## amorphous In-Ga-Zn oxide (In:Ga:Zn = 2:3:1), O atom (bonded to 1 In and 2 Ga; 2.73 Å from the defect) (the lower in coupling of 2 such) at an O vacancy holding two H (charge +2; as one H on metal and a hydroxyl; the missing O was bonded to 1 In, 2 Ga and 1 Zn; nearest metals Ga at 1.8 Å, Ga at 2.3 Å, In at 2.4 Å, Zn at 2.8 Å and Ga at 3.4 Å)
r2SCAN meta-GGA results
remark: such values missed their lab check; a learned potential made the glass
NQCC C_Q for ¹⁷O: 3.55 MHz
quadrupole asymmetry parameter η: 0.48

## cubic ZnSe, phosphorus replacing zinc, q = +1
PBEsol (partly with r²SCAN force constants) + T-matrix results
remark: not checked against measurements; the defect's scattering is probably a little low; a charged defect's resonance can depend on the cell's size; from a small supercell, whose images affect the defect strongly
lowest resonant phonon-scattering frequency, sharp or broad, from the scattering phase shifts: 1.3 THz

## amorphous In-Ga oxide (In:Ga = 1:1), O atom (bonded to 2 In and 1 Ga; 1.54 Å from the defect) at interstitial H (charge -1; as a hydroxyl; nearest metals Ga at 2.4 Å, Ga at 2.6 Å, Ga at 2.6 Å, In at 2.7 Å and In at 3.4 Å)
HSE06 on r²SCAN geometries results
remark: such values missed their lab check; a learned potential made the glass; metals trap two of the electrons, and in HSE06 such forms are almost never as stable as charge +1
NQCC C_Q for ¹⁷O: 3.55 MHz

## N at the Σ19 symmetric tilt grain boundary of bcc W with boundary plane (116) and tilt axis [1-10], A = 0.62 nm² per solute
r2SCAN meta-GGA results
remark: not checked against measurements; the host has moments that may be an artifact
free-surface segregation energy from an interstitial site in bulk W (negative if bound), solute left where the cleavage finds it: -3.08 eV

## amorphous InGaZnO_x (In/Ga/Zn molar ratio 1/3/2), O atom (bonded to 2 In, 1 Ga and 1 Zn; to 1 In, 1 Ga and 2 Zn without the defect; 3.95 Å from the defect) at interstitial H (charge +1; as a hydroxyl; nearest metals Zn at 2.3 Å, In at 2.6 Å, Ga at 2.8 Å, Zn at 2.9 Å and Ga at 2.9 Å)
r2SCAN meta-GGA results
remark: not checked against measurements; a learned potential made the glass; includes a lasting rearrangement of the glass; without the cell's charged background, about 0.2 eV higher per unit of positive charge; with the core hole its sign may differ
O 1s BE shift (initial state only) vs. mean O BE of the defect-free film: 0.39 eV
initial-state O 1s core-level binding energy shift relative to the same atom in the defect-free structure: 0.41 eV

## Sc-doped Ti(0001) (one substitutional dopant, site 4.5 Å below the surface)
BEEF-vdW on rescaled rev-vdW-DF2 geometries results
remark: the same calculation in rev-vdW-DF2 missed its lab check on pure metals; magnetic, but relaxed without spin
Sc_Ti defect formation energy with chemical potentials from solid Sc and solid Ti: 0.20 eV

## gaseous SnMe2F, name: fluorodimethyltin
G0W0@ωB97X-D3(BJ)//ωB97X-D3(BJ) results
remark: not checked against measurements
EB of occupied level 7 (numbered from the HOMO, degenerate levels grouped): 13.4 eV
EB of occupied level 8 (numbered from the HOMO, degenerate levels grouped): 14.5 eV
EB of occupied level 9 (numbered from the HOMO, degenerate levels grouped): 14.7 eV
EB of occupied level 10 (numbered from the HOMO, degenerate levels grouped): 15.7 eV
EB of occupied level 11 (numbered from the HOMO, degenerate levels grouped): 16.1 eV
EB of occupied level 12 (numbered from the HOMO, degenerate levels grouped): 22.5 eV

## ordered Hf0.5Zr0.5O2 in Pc, gold replacing hafnium, polar orthorhombic phase, Hf and Zr in alternate (001) planes, charge 0, spin 1/2, about C1 symmetry, nucleus: Zr with 7 O at 2.02 to 2.26 Å, 2.13 Å from the atom with the most spin
PBEsol on HSE06 geometries results
remark: not checked against measurements
⁹¹Zr quadrupole coupling constant CQ: -31.7 MHz

## homogeneous gas-phase protolytic reaction between WO(CH3O)2Cl2 and CH3OH producing WO(CH3O)3Cl and HCl
ωB97M-V//ωB97X-D3(BJ) results
ratio of the Eckart tunneling-corrected to the uncorrected rate constant for the highest TS at 100 °C: 1
ratio of the Eckart tunneling-corrected to the uncorrected rate constant for the highest TS at 200 °C: 1
ratio of the Eckart tunneling-corrected to the uncorrected rate constant for the highest TS at 300 °C: 1
ratio of the Eckart tunneling-corrected to the uncorrected rate constant for the highest TS at 400 °C: 1

## Cu/Au(111) (single adatom, 3% biaxial tensile strain)
r²SCAN+rVV10 results
remark: this method missed its lab check on metal adatoms
adsorption energy relative to the free atom (negative = bound): -3.203 eV

## pristine InP(110), surface In atom (bonded to 3 P, and to F of the adsorbate; 0.3 Å below the adsorbate-free surface's top heavy atom) beside the adsorbed product of the step WF6 → WF5* + F*, adsorbate coverage of 0.68 per nm²
PBEsol ΔSCF on r²SCAN+rVV10 geometries results
remark: its lab check passed, but had no case like this; its calibration, in a metal, may not carry over; the product may have lower forms
BE(In 3d5/2) relative to E_vac of the surface prior to adsorption (single-line experimental calibration): 449.04 eV

## reaction Co(acac)3* → Co(CH3C(O)CHC(CH2)O)(acac)2* + H* on Si-terminated CoSi2(111) precovered with 16.1 Si per nm², 1.49 nm² cell, acac: acetylacetonate
harmonic transition-state theory on RPBE//rev-vdW-DF2 results
remark: may be too fast, as any rise to the separated fragments isn't counted; the reactant is unbound in this method, so this means little
200 °C forward rate constant, log10(k/s⁻¹): -8.4
300 °C forward rate constant, log10(k/s⁻¹): -4.6
400 °C forward rate constant, log10(k/s⁻¹): -1.9

## gaseous CH2Cl2, name: dichloromethane
binary-encounter-Bethe (BEB) theory on G0W0 levels//ωB97X-D3(BJ) results
remark: not checked against measurements
electron-impact TICS at 100 eV: 9.13 Å²
electron-impact TICS at 200 eV: 7.07 Å²
electron-impact TICS at 500 eV: 4.06 Å²
electron-impact TICS at 1000 eV: 2.43 Å²

## In2O3 (Ia-3) with Mn on 3.12% of the In sites (9.5×10²⁰ cm⁻³), periodic array of neutral dopants, site beside 6 O, at the undoped r2SCAN lattice, site symmetry 2, no spin-orbit coupling
r2SCAN meta-GGA results
remark: not checked against measurements; another form is close in energy, and other methods may prefer it
net magnetisation per impurity atom: 4 μB
μ(Mn): 3.78 μB
local magnetic moment on the neighbors of Mn: 0.01 μB

## reaction N2H4* → 2 NH2* on Ir(211) precovered with 1.6 hfac per nm², 1.82 nm² cell, hfac: hexafluoroacetylacetonate
r²SCAN+rVV10//rev-vdW-DF2 results
remark: the same calculation in rev-vdW-DF2 missed its lab check on clean surfaces' barriers; any barrier to entering the layer is left out
transition-state level on the energy profile, with the gas-phase reactant as zero: -2.66 eV

## ruthenium substituted for nickel at the (111) twin boundary in MnP-structured NiSi, 2.63 at/nm² of solute
PBEsol + Landauer transport results
remark: the same calculation in r2SCAN missed its lab check on pure metals' clean boundaries; may not be converged
increase in resistance-area product over the clean boundary: 0.030 fΩ m²
AR: 1.50 fΩ m²
electron reflection coefficient R (mean): 48.2 %
specific Landauer conductance (per unit area): 0.3219 ×10¹⁵ S/m²

## amorphous InGaZnO_x (In/Ga/Zn molar ratio 5/1/3), O atom (bonded to 2 In and 2 Zn; 3.48 Å from the defect) at interstitial H (charge -1; as a hydroxyl; nearest metals Zn at 2.3 Å, In at 2.6 Å, Ga at 2.8 Å, In at 2.9 Å and Zn at 3.0 Å)
HSE06 on r²SCAN geometries results
remark: such values missed their lab check; a learned potential made the glass; it may ionize in a larger cell; metals trap two of the electrons, and in HSE06 such forms are almost never as stable as charge +1
NQCC C_Q for ¹⁷O: 4.17 MHz

## the aqueous cleavage of the Si-O bond of Si(OSiH3)F2-OSiH3 (a cluster model of SiO2) by water, 1 further explicit water, in pure water, associative path
DLPNO-CCSD(T)/CBS//B3LYP-D4 plus ωB97M-V/SMD solvation results
remark: this method missed its lab check; the change with temperature is unreliable
log10(k_Eyring/s⁻¹) per bond at 80 °C in pure water: -1.1
log10(k_Eyring/s⁻¹) per bond at 160 °C in pure water: -0.2

## bare Ge(001)-2×1 surface, reaction GeH3CH3(g) → GeH2CH3* + H* (dissociative adsorption) at neighbouring atoms of two dimers in one row (bare Ge and bare Ge), in-plane supercell area 2.56 nm²
transition-state theory on RPBE//r²SCAN+rVV10 results
remark: r2SCAN+rVV10 missed its lab check on barriers
log10 of the reaction rate per free site in s⁻¹ from the gas at 1 Torr and 300 °C: -4.4
log10 of the reaction rate per free site in s⁻¹ from the gas at 1 Torr and 400 °C: -3.4
log10 of the reaction rate per free site in s⁻¹ from the gas at 1 Torr and 500 °C: -2.7

## amorphous In-Ga-Zn oxide (In:Ga:Zn = 2:1:1), O atom (bonded to 3 In and 1 Ga; 2.54 Å from the defect) at an O vacancy with one H 2.6 Å away (charge -1; as H on metal; the missing O was bonded to 3 In; the metals nearest to the vacant site are In at 1.7 Å, In at 1.8 Å, In at 2.3 Å, In at 3.1 Å and Ga at 3.4 Å)
r2SCAN meta-GGA results
remark: not checked against measurements; a learned potential made the glass; it may ionize in a larger cell; metals trap two of the electrons, and in HSE06 such forms are almost never as stable as charge +1; without the cell's charged background, about 0.2 eV higher per unit of positive charge; with the core hole its sign may differ
O 1s BE shift (initial state only) vs. mean O BE of the defect-free film: -0.28 eV
initial-state O 1s core-level binding energy shift relative to the same atom in the defect-free structure: 0.04 eV

## CH3CHCH2 adsorbed on Al/Cu-terminated η2-CuAl(001) (axes b < c < a)
optB88-vdW//rev-vdW-DF2 results
remark: the same calculation in rev-vdW-DF2 missed its lab check
energy of adsorption (negative = exothermic): -1.39 eV
reaction energy of formation from gaseous CH4 and gaseous H2: 1.41 eV

## Re(0001) with 1.0×10¹⁴ cm⁻² Cl adsorbed on the terrace, etch step *ReO3 + *Cl → ReO3Cl(g) (the Re is an adatom, and takes Cl from the terrace), 1.05 nm² slab cell
RPBE//r²SCAN+rVV10 results
remark: not checked against measurements
ΔE_rxn (to separated products): 2.18 eV
reaction energy to the adsorbed product in its lowest form found: 1.07 eV
negative of the adsorption energy of the gaseous product in its most stable adsorbed form found: 1.11 eV

## clean ZrN(100), ordered monolayer of the amine C8H19N (R-NH2 → RNH2*, R = octyl)
rev-vdW-DF2 results
remark: not checked against measurements; a small difference, which magnifies errors
ΔE_rxn per additional molecule for a coverage change from 3.18 to 3.82 nm⁻² (exothermic if negative): -1.4 eV
ΔE_rxn per additional molecule for a coverage change from 3.82 to 4.77 nm⁻² (exothermic if negative): -1.3 eV

## reaction Ti(CH3)2Cp2* → Ti(CH2)(CH3)Cp2* + H* on Si-terminated C54-TiSi2(111) precovered with 2.8 (Cp) per nm², slab cell with a surface area of 1.82 nm²
harmonic transition-state theory on optB88-vdW//rev-vdW-DF2 results
remark: the same calculation in rev-vdW-DF2 missed its lab check on clean surfaces' barriers; the layer rearranges into a higher form than its reference, and a lower one may exist; any barrier to entering the layer is left out; may be too fast, as any rise to the separated fragments isn't counted
decadic logarithm of the reactive sticking coefficient at 300 °C in the absence of blocking by the layer: -6.5

## bare hexagonal La2O3(0001), ordered monolayer of the amine C12H27N (R-NH2 → RNH2*, R = dodecyl), packing density 2.99 molecules/nm², 2 per supercell
rev-vdW-DF2 results
remark: this kind of calculation missed its lab check; such changes were mostly too negative
coating-induced work function change Δφ from the vacuum level shift under flat-band conditions: -1.14 eV

## reaction H2* + F* → HF* + H* on Ru/Si-terminated CsCl-type RuSi(110) precovered with 15.4 F per nm², slab cell with a surface area of 0.97 nm²
rev-vdW-DF2 results
remark: this method missed its lab check on clean surfaces' barriers; the layer has a lower arrangement that the search missed; the surface itself rearranges; the layer rearranges into a lower form than its reference; the search may have missed a lower arrangement of the layer; may include a further rebuilding of the surface; the layer is metastable
coverage-induced shift of the transition-state energy from its clean-surface value, both relative to the gas phase: 0.90 eV

## Si vacancy near the SiO2/Si0.5Ge0.5(001) interface (Si0.5Ge0.5 strained to Si), 0.9 Å into the Si0.5Ge0.5 from interface 1, at a site bonded to 1 Ge + 2 O + 1 Si, Fermi level at the VBM of Si0.5Ge0.5, against Si
r2SCAN meta-GGA results
remark: one site in one model; the defect moves or rebonds away from this site; not checked against measurements
E_f (q = -1): 1.06 eV

## β-Ga2O3, magnesium replacing gallium paired with germanium replacing gallium, charge +1, spin 1/2, on the Ga site with 4 O at a mean 1.84 Å and the Ga site with 6 O at a mean 2.00 Å, about C1 symmetry, nucleus: Ge with 4 O at 1.73 to 1.77 Å, part of the defect, 3.71 Å from the atom with the most spin
HSE06 hybrid DFT results
remark: the isotropic part lacks core polarization
⁷³Ge Fermi contact hyperfine interaction: 0.26 MHz
⁷³Ge anisotropic hf coupling A_aniso (A∥ = A_iso + 2A_aniso): -0.05 MHz

## polar orthorhombic (Pca21) HfO2 with Si on 3.12% of the cation sites and Ti on 3.12% of the cation sites, stress-free, one quasi-random Hf30SiTiO64 cell, uniform polarization reversal with oxygen crossing the cation planes, through Pbcm
r2SCAN meta-GGA results
remark: not checked against measurements
polarization switching barrier: 187.6 meV per formula unit
energy difference between the reversed and initial states at fixed dopant positions: 1.4 meV per formula unit
spontaneous polarization Ps (half the switched charge along c): 76.5 μC/cm²

## cubic Y2O3 in Ia-3, Cl on O's site, net spin 1 μB at charge 0 and 2 μB at charge -1
HISS + one-dimensional multiphonon theory with HSE06 coupling results
remark: such values missed their lab check badly, and real capture can be far faster
σn(T = 300 K) for direct multiphonon capture of an electron at a defect of charge 0: 9.7e-16 cm²

## amorphous indium zinc oxide with an atomic In:Zn ratio of 1:3, O atom (bonded to 4 Zn; 2.95 Å from the defect) at an O vacancy holding one H (charge -1; as H on metal; the missing O was bonded to 2 In and 2 Zn; nearest metals Zn at 1.9 Å, In at 1.9 Å, Zn at 2.1 Å, In at 2.4 Å and Zn at 2.7 Å)
LAK on r²SCAN geometries results
remark: such values missed their lab check; a learned potential made the glass; it may ionize in a larger cell; metals trap two of the electrons, and in HSE06 such forms are almost never as stable as charge +1
NQCC C_Q for ¹⁷O: 2.45 MHz

## gas-phase dissociative electron attachment e⁻ + NbF5(PMe3) → NbF4(PMe3) + F⁻
ωB97M-V//ωB97X-D3(BJ) results
remark: not checked against measurements
0 K thermochemical threshold energy: 1.99 eV